According to DFT-PBE, InBi (No. 216) ((110) biaxial strain, ε = +2%) (remark: doubtful) has a density of states within about 0.2 eV of the Fermi level of 0.094 states/eV per atom.

According to DFT (LDA), CdSnSSe (No. 123) has a density of states within about 0.2 eV of the Fermi level of 0.187 states/eV per atom and a mean Fermi velocity of 7.347 10⁵ m/s.